First-principles data

With r2SCAN, we obtain for GaCrS3 (space group Pnma) a hole effective mass along the b axis of 0.98 m₀, an effective mass of holes in the a direction of 5.4 m₀ and a hole effective mass along [001] of 19 m₀. With r2SCAN+rVV10, we obtain for orthorhombic CsAu2PS4 (space group I222, #23) a hole effective mass along the b axis of 0.56 m₀, a hole effective mass along [001] of 0.62 m₀ and an effective mass of holes in the a direction of 2.0 m₀. Calculations on monoclinic Ge3AsP2 (space group C2/m, #12) with r2SCAN+rVV10 yield an effective mass of holes in the a direction of 0.15 m₀, a hole effective mass along the b axis of 0.88 m₀ and a hole effective mass perpendicular to the ab plane of 2.6 m₀. With r2SCAN+rVV10, we obtain for tetragonal Ac2NTeF (space group I-4m2, #119) an effective mass of holes in the a–b plane of 0.85 m₀. With r2SCAN, we obtain for orthorhombic RbGeB3O7 (space group Pna2_1, #33) an effective mass of holes in the a direction of 8.8 m₀, a hole effective mass along the b axis of 11 m₀ and a hole effective mass along [001] of 13 m₀. Calculations on CsMgH3 (space group Pmmn) with r2SCAN yield an effective mass of holes in the a direction of 1.2 m₀, a hole effective mass along the b axis of 1.7 m₀ and a hole effective mass along [001] of 5.2 m₀. With r2SCAN, we obtain for monoclinic Ag5Zn2F12 (space group C2/m, #12) a hole effective mass perpendicular to that direction of 29 m₀. Calculations on tetragonal lead sulphide (space group I4/mmm, #139) with r2SCAN+rVV10 yield an effective mass of holes in the a–b plane of 0.20 m₀ and a hole effective mass along [001] of 1.1 m₀. As measured, PbS (Fm-3m) has a hole mass of 0.1 m_e (approximate). As measured, PbS (halite, Fm-3m) has a hole mass of 0.1 m_e (density-of-states). With r2SCAN+U, we obtain for monoclinic RbMn(SO4)2 (space group C2/m, #12) an effective mass of holes in the a direction of 3.3 m₀ and a hole effective mass along the b axis of 8.7 m₀. Calculations on triclinic C18H5F5 (space group P-1, #2) with r2SCAN+rVV10 yield a m*_h (15° off [1−10]) of 13 m₀ and a m*_h (27° off [110]) of 29 m₀. With r2SCAN+rVV10, we obtain for monoclinic CsNaCuAs (space group P2_1/m, #11) a hole band mass in a direction inclined at 5° to [001] of 0.69 m₀, a hole effective mass along the b axis of 1.4 m₀ and a m_h at 5° to the (100) plane normal of 2.0 m₀. Calculations on rhombohedral Sr2NAt (space group R-3m, #166) with r2SCAN+rVV10 yield an effective mass of holes in the a–b plane of 6.7 m₀. Calculations on triclinic C22H32N2O11 (space group P1, #1) with r2SCAN+rVV10 yield an effective mass of holes at 3° to the a-axis of 11 m₀, a hole band mass in a direction inclined at 6° to [001] of 32 m₀ and a hole effective mass m_h* at 3° from the b* axis of 47 m₀. Calculations on monoclinic C4H9N7 (space group P2_1/m, #11) with r2SCAN+rVV10 yield a hole effective mass along the b axis of 4.5 m₀ and a hole band mass in a direction inclined at 2° to [001] of 17 m₀. Calculations on orthorhombic TmCuS2 (space group Pnma, #62) with r2SCAN yield a hole effective mass along the b axis of 0.75 m₀, a hole effective mass along [001] of 1.3 m₀ and an effective mass of holes in the a direction of 2.0 m₀. With r2SCAN, we obtain for alpha-trizinc divanadate an effective mass of holes in the a direction of 1.3 m₀, a hole effective mass along [001] of 1.7 m₀ and a hole effective mass along the b axis of 5.3 m₀. Calculations on orthorhombic Lu2PuO6 (space group Immm, #71) with r2SCAN yield an effective mass of holes in the a direction of 1.1 m₀, a hole effective mass along the b axis of 1.9 m₀ and a hole effective mass along [001] of 2.0 m₀. With r2SCAN+rVV10, we obtain for monoclinic KBr2Cl (space group Cm, #8) a m*_h (2° off [101]) of 1.6 m₀, a valence-band hole effective mass at an angle of 26° to the reciprocal axis c* of 2.4 m₀ and a hole effective mass along the b axis of 7.3 m₀. With r2SCAN+rVV10, we obtain for triclinic C18H15AlCl3P (space group P-1, #2) a m*_h (16° off [01−1]) of 11 m₀, a m*_h (14° off [011]) of 17 m₀ and a m_h at 4° to the (100) plane normal of 26 m₀. With r2SCAN+U+rVV10, we obtain for trigonal CsPbMn2Cl8 (space group P-3, #147) an effective mass of holes in the a–b plane of 6.2 m₀ and a hole effective mass along [001] of 6.7 m₀. Calculations on C14H22Cl4N2NiO10 (space group P-1) with r2SCAN+rVV10 yield a hole effective mass along the b axis of 19 m₀. Calculations on monoclinic Rb2SrCdBr6 (space group P2_1/c, #14) with r2SCAN+rVV10 yield a hole effective mass along the b axis of 7.6 m₀, an effective mass of holes at 15° to the a-axis of 8.6 m₀ and a valence-band hole effective mass at an angle of 15° to the reciprocal axis c* of 9.3 m₀. With r2SCAN+rVV10, we obtain for monoclinic K2NaInCl4 (space group P2/m, #10) a hole band mass in a direction inclined at 3° to [001] of 1.9 m₀, a hole effective mass along the b axis of 4.9 m₀ and a m_h at 3° to the (100) plane normal of 14 m₀. With r2SCAN+rVV10, we obtain for monoclinic Tl4TiSe4 (space group P2_1/c, #14) a m_h at 6° to the (100) plane normal of 2.2 m₀, a hole effective mass along the b axis of 3.6 m₀ and a hole band mass in a direction inclined at 6° to [001] of 6.3 m₀.